We ran DFT-HSE06 on monoclinic B$_4$N$_3$P in Cm, #8 and found that its conduction-band effective mass is 0.35 m0.

We ran DFT-r2SCAN on rhombohedral Na$_3$PS$_3$ in R3m, #160 (remark: doubtful) and found that its conduction-band effective mass is 0.79 m0.

When AgAlSeTe in Cc is calculated with DFT-PBEsol, the conduction-band effective mass is 0.11 m0.

When tetragonal Pb$_4$ZnS$_5$ in I4, #79 is calculated with DFT-PBEsol, the conduction-band effective mass is 0.24 m0.

When tetragonal Ba$_2$TlNbO$_6$ in I4/m, #87 is calculated with HLE17, the conduction-band effective mass is 0.35 m0.

When tetragonal ordered Cs$_{0.5}$Rb$_{1.5}$Se in P$\bar{4}$m2, #115 is calculated with DFT (LDA), the conduction-band effective mass is 0.30 m0.

We ran HSE06+D3(BJ) on monoclinic Li$_2$CS$_3$ in P2$_1$/m, #11 and found that its conduction-band effective mass is 0.93 m0.

When Ag3Sb11 in Cm is calculated with r²SCAN+rVV10, the conduction-band effective mass is 0.30 m0.

We ran DFT-PBEsol on monoclinic YLuTi$_2$N$_2$O$_4$ in C2, #5 and found that its conduction-band effective mass is 0.76 m0.

We ran mTASK on NaAcPb2S4 in I4/mmm and found that its conduction-band effective mass is 0.21 m0.

When cubic LiNbPtHg in F$\bar{4}$3m, #216 is calculated with DFT-PBEsol, the conduction-band effective mass is 2.50 m0.

When trigonal KSbS$_2$ in P$\bar{3}$m1, #164 is calculated with DFT-PBEsol, the conduction-band effective mass is 0.22 m0.

When K4Li4SeSTe2 in I4mm is calculated with WC, the conduction-band effective mass is 0.28 m0.

We ran DFT-r2SCAN on tetragonal LiSr$_2$NSe in P4/mmm, #123 and found that its conduction-band effective mass is 0.26 m0.

When RaB2H6 in R3m is calculated with N12, the conduction-band effective mass is 0.93 m0.

When triclinic BaPb$_3$Ga$_4$O$_{10}$ in P1, #1 is calculated with DFT-PBEsol, the conduction-band effective mass is 0.92 m0.

We ran DFT-PBEsol on monoclinic ordered Ca$_2$MgSb$_{1.5}$As$_{0.5}$ in Cm, #8 and found that its conduction-band effective mass is 0.29 m0.

When tetragonal ordered Rb$_{0.5}$Li$_{0.5}$Cl in P4/nmm, #129 is calculated with LDA (VWN), the conduction-band effective mass is 0.42 m0.

We ran DFT-r2SCAN on Cu2CdSiS2Te2 in C2 and found that its conduction-band effective mass is 0.15 m0.

When orthorhombic MgWO$_4$ in Cmcm, #63 is calculated with DFT-PBEsol (remark: doubtful), the conduction-band effective mass is 4.44 m0.

We ran SCAN+rVV10 on cubic TaIrGe in F$\bar{4}$3m, #216 and found that its conduction-band effective mass is 0.27 m0.

We ran MVS on tetragonal LaPbO$_2$Cl in I4mm, #107 and found that its conduction-band effective mass is 0.51 m0.

When rhombohedral Be$_3$MgS$_2$Se$_2$ in R3m, #160 is calculated with DFT-PBEsol, the conduction-band effective mass is 0.38 m0.

When monoclinic BaHfBi$_2$O$_8$ in C2/m, #12 is calculated with DFT-r2SCAN, the conduction-band effective mass is 0.32 m0.

When NaZn2AlSe3S in Cm is calculated with DFT-HSE06, the conduction-band effective mass is 0.19 m0.

When orthorhombic BaSrMgSb$_2$ in Cmc2$_1$, #36 is calculated with DFT-r2SCAN, the conduction-band effective mass is 0.30 m0.

We ran DFT (LDA) on FrAuSe in Cmcm and found that its conduction-band effective mass is 0.19 m0.

We ran DFT-PBEsol on rhombohedral ordered Mg$_{0.2}$Hg$_{0.2}$Zn$_{0.6}$Se in R3m, #160 and found that its conduction-band effective mass is 0.06 m0.

We ran rSCAN on tetragonal KBO$_2$ in I$\bar{4}$2d, #122 and found that its conduction-band effective mass is 0.49 m0.

We ran TASK on orthorhombic Al$_2$PNbO$_8$ in Cmmm, #65 and found that its conduction-band effective mass is 1.21 m0.

We ran DFT (LDA) on rhombohedral ordered Mg$_{0.8}$Hg$_{0.2}$S$_{0.2}$Te$_{0.8}$ in R3m, #160 and found that its conduction-band effective mass is 0.10 m0.

We ran DFT-HSE06 on rhombohedral ordered Sc$_{0.5}$Ga$_{0.125}$Al$_{0.375}$N in R3m, #160 and found that its conduction-band effective mass is 0.42 m0.